DFT results

compound	case	theory	remark	result
non-crystalline In-Ga oxide of metal composition In:Ga = 1:1	Ga atom (bonded to 4 O; 3.69 Å from the defect) at an O vacancy holding one H (charge -1; as H on metal; the missing O was bonded to 2 In and 1 Ga; nearest metals In at 1.8 Å, In at 2.1 Å, Ga at 2.1 Å, In at 3.7 Å and Ga at 3.7 Å)	LAK on r²SCAN geometries	such values missed their lab check; a learned potential made the glass; metals trap two of the electrons, and in HSE06 such forms are almost never as stable as charge +1; the sign means little, as η is near 1	⁷¹Ga C_Q -4.4 MHz
reaction GeClI$_{3}$(g) → GeClI$_{2}$(g) + I(g)	-	B2GP-PLYP-D3(BJ)//ωB97X-D3(BJ)	not checked against measurements	bond dissociation energy at 0 K 2.40 eV